DFT results

Compound & Space group & Case & Theory & Computed direct band gap [eV] \\
\hline
ZrSnS2Se2 & P3m1 & on the lattice of TiSnS2Se2 & B3LYP & 2.167 \\
ZnPbO2 & P4mm & - & LDA & 1.788 \\
ScInO3 & R32 & -3% biaxial strain in the (0001) plane & PBEsol0 & 5.519 \\
MgHf$_2$O$_5$ & No. 63 & +1.5% uniaxial strain along [001] & PBE & 5.069 \\